Simulation summary

- Ta2ZrTiN4 (space group P3m1): r2SCAN formation energy -1.54 eV per atom
- Zr5Co4Cu (space group P4/mmm): PET-OMat-S (machine-learned potential) formation energy -0.27 eV per atom